Calculated properties

We ran EAM (force field) on Cu₅Ti (Cmmm) (on the lattice of TiPt5) (remark: without LO-TO splitting) and found that its top optical phonon is 199 cm-1.
We ran PBEsol on NiCuMoTi₃ (I4/mmm) (remark: without LO-TO splitting) and found that its top optical phonon is 292 cm-1.
When Pd₂Ba₂SiGe₅ (Amm2) is calculated with r²SCAN, the calculated band gap is 0.00 eV.
We ran r²SCAN on Ag₅H₃F₂ (C2/m) and found that its mean distance from the Ag site to its 6 nearest neighbours is 2.329 Å.
When GaIn₂Zr (I4/mmm) is calculated with r²SCAN+D3(BJ)-ATM, the volume is 20.4 Å³/atom.
We ran r²SCAN on GaTlFr₂Cl₆ (Fm-3m) and found that its static permittivity is 11.3.
When AlCuBaSi₂ (I-4m2) is calculated with SevenNet-l3i5 (machine-learned potential), the lowest optical phonon at the zone centre (negative if imaginary) is 59.88 cm⁻¹.
We ran r²SCAN+SOC on SnCu₃ (P6₃/mmc) (+2% biaxial strain in the (0001) plane, other dimensions held) and found that its density of states within about 0.2 eV of the Fermi level is 0.284 states/eV per atom, its energy relative to the unstrained cell is 8.507 meV/atom and its mean in-plane stress, positive in tension is 4.561 GPa.
As measured, Mg0.5Zn0.5O (alloy) has a band gap of 4.5 eV (film, metastable solid solution). We ran SCAN on ZnMgO₂ (R3m) and found that its calculated band gap is 2.15 eV.
We ran r²SCAN on LaNiGa3 (I4mm) and found that its energy of formation is -0.67 eV/atom.
We ran PET-OMAD-S (machine-learned potential) on AlY₂LaN (P4/mmm) (remark: doubtful: the cell and its end members may not have kept one structure) and found that its energy of mixing from La3AlN and Y3AlN in the Pm-3m structure is 68.42 meV/atom.
We ran r²SCAN+SOC on ZnHg₄S₃Se₂ (R3m) and found that its energy of formation is -0.38 eV/atom.